Computed values

When RbRuF6 in R-3m is calculated with HSE06, the a-axis lattice constant is 7.849 Å, the lattice parameter c is 7.813 Å, the crystallographic density Dx is 3.591 g/cm³, the average nearest-neighbor distance ⟨dNN⟩ is 2.003 Å and the shortest interatomic distance is 1.854 Å. When Ag2Au5Pd2 in #12 is calculated with r²SCAN, the a-axis lattice constant is 9.045 Å, the lattice constant b is 4.107 Å, the lattice parameter c is 8.590 Å, the crystallographic density Dx is 15.46 g/cm³, the average nearest-neighbor distance ⟨dNN⟩ is 2.832 Å and the β (conventional cell) is 108.0 degrees. We ran r²SCAN on Ag2Pd5Sc in #139 and found that its a-axis lattice constant is 4.027 Å, its lattice parameter c is 15.67 Å, its crystallographic density Dx is 10.36 g/cm³, its average nearest-neighbor distance ⟨dNN⟩ is 2.794 Å and its shortest interatomic distance is 2.781 Å. When InO4W in #14 is calculated with r²SCAN, the a-axis lattice constant is 5.731 Å, the lattice constant b is 4.765 Å, the lattice parameter c is 5.713 Å, the crystallographic density Dx is 8.258 g/cm³, the average nearest-neighbor distance ⟨dNN⟩ is 1.976 Å and the β (conventional cell) is 110.8 degrees.